Calculated properties

hexagonal Fe₃Ge, Ni(Fe), x_Ni = 16.7%; WC; DOS near EF (about ±0.4 eV): 0.759 states/eV per atom; electron spin polarization in an energy window around EF: -27.96 %; total spin moment per cell: 11.61 μB; maximum local spin moment: 2.384 μB
triclinic ordered Zn₀.₈Hg₀.₂Se₀.₂Te₀.₈ (P1, triclinic); PBEsol; ΔE_mix vs. I4̄ Zn₅SeTe₄ and I4̄ Hg₅SeTe₄: 4.474 meV per atom